crystal; space group; theory; computed smallest direct gap [eV]
GeSi5C6; P3m1; HSE06@PBE; 4.131